Q: What does r²SCAN give for Ta6InSb (Pm-3, no. 200)?
A: The formation energy per atom is -0.1 eV/atom.

Task: estimate the r²SCAN+U result for RbYPuBr6 (P-31c).
Answer: shortest Y–Br distance 2.81 Å, shortest Pu–Br distance 3.02 Å and shortest Rb–Br distance 3.45 Å

Q: What does HSE give for RbNaMgTe2 (I-4m2, no. 119)?
A: The calculated band-gap energy is 2.6 eV.

Q: What does r²SCAN give for MgZr2Co3 (P4/mmm, no. 123)?
A: The K_0 is 104 GPa.

Q: What does r²SCAN give for SmTmS3 (Pnma, no. 62) (remark: 4f levels left out)?
A: The E_hull is 9 meV atom⁻¹ and the ρ is 6.34 g/cm3.

Q: What does r²SCAN give for PdAuV2S4 (P-3m1, no. 164)?
A: The magnetic moment per atom is 0.0 μB per atom.

Task: estimate the r²SCAN result for K2Np3O8(TeO3)2 (P-1, no. 2).
Answer: magnetic moment per atom 0.0 μB per atom

Task: estimate the r²SCAN+U shifted to the HSE06 gap result for BiNiO4 (I41md).
Answer: refractive index n (λ → ∞) 3.05, electronic part of the relative permittivity (ε_el) 9.32, 589 nm refractive index 3.38, birefringence Δn at long wavelengths 0.174, birefringence at 589 nm 1.481 and photon energy at which the direct absorption coefficient reaches 1 μm⁻¹ 1.32 eV

Q: What does r²SCAN+rVV10 give for Cs2Sb2Se5 (P-1, no. 2)?
A: The formation energy per atom is -0.7 eV/atom.

Q: What does r²SCAN give for La2ThPN5 (I4/mcm)?
A: The principal EFG component V_zz at the La site is -19.3 ×10²¹ V/m², the (V_xx − V_yy)/V_zz at the La site is 0.08, the modulus of the lanthanum nuclear quadrupole coupling e²Qq/h is 96.1 MHz, the highest-frequency La NQR line is 20.6 MHz, the principal EFG component V_zz at the Th site is -6.07 ×10²¹ V/m² and the (V_xx − V_yy)/V_zz at the Th site is 0.00.

Task: estimate the r²SCAN+U result for MnCr2NbO8 (Cmmm, no. 65).
Answer: mean Bader basin volume V_Bader of Mn 6.8 Å^3, mean Bader basin volume V_Bader of Cr 7.2 Å^3, mean Bader basin volume V_Bader of Nb 8.8 Å^3 and mean Bader basin volume V_Bader of O 11.5 Å^3

Task: estimate the r²SCAN+rVV10 result for C7H12N4O3S (P21).
Answer: volume 9 Å³ per atom